compound  symmetry  case  theory  density of states within about 0.4 eV of the Fermi level [states/eV per atom]  largest spin moment on one atom [μB]  energy relative to the ferromagnetic start [meV per Fe atom]
B4Fe4PdPt  P4/m  AFM, alternating (001) planes  DFT (r2SCAN)  0.576  2.726  14.85